First-principles data

At the r²SCAN+rVV10 shifted to the HSE06 gap level, Cs2CdCrS4 (space group Fddd, no. 70) shows a RI at 589 nm (along a) of 2.35, a nb(589 nm) of 2.27 and a refractive index at 589 nm for light polarized along c of 2.27.

At the r²SCAN level, Zr2Pt (space group Pnma, no. 62) shows a formation enthalpy of -0.8 eV/atom.